We ran DFT-r2SCAN on an O dangling bond on a single Si near the SiO2/Si(001) interface (model 3) (depth 5.4 Å in a-SiO2 from interface 1, Fermi level at the Si valence-band maximum, referenced to H2 molecules) (remark: one site in one model; not checked against measurements) and found that its formation energy relative to the H-passivated site (q = -1) is 2.66 eV.